Formula & System & Functional & Remark & Transition level above valence band of 4H-SiC (+1/0) [eV] \\
\hline
V_O+H near the SiO2/4H-SiC polar-face interfaces & 5.0 Å into the amorphous SiO2 from interface 1, the Si face, (0001), of 4H-SiC against SiO2 & r²SCAN & one site in one model; the same calculation in HSE06 missed its lab check & 1.28 \\